Simulation summary

Task: estimate the r2SCAN result for La$_2$O$_6$RhZn (P2$_1$/c, #14).
Answer: Rh 4d orbital occupancy per atom 7.0, barycentre of the filled part of the Rh 4d band referenced to the valence band edge E$_v$ -3.24 eV, O 2p orbital occupancy per atom 4.9 and barycentre of the filled part of the O 2p band referenced to the valence band edge E$_v$ -3.14 eV